DFT results

rhombohedral Ni6Al7In2 (space group R3, #146), ε_[1-100] = -2.4%, uniaxial | PET-OMAD-S (machine-learned potential) | E(ε) − E(0) 4.653 meV atom⁻¹ | uniaxial stress (tension positive) -4.309 GPa
trigonal TiTa3Co8 (space group P3m1, #156), ε_[0001] = +1.5%, uniaxial | EAM (force field) | E(ε) − E(0) 1.807 meV atom⁻¹ | uniaxial stress (tension positive) 2.974 GPa